First-principles data

formula	symmetry	method	calculated bandgap energy [eV]
TiGe₂O₆	No. 60	DD-r2SCANH with spin-orbit coupling	4.8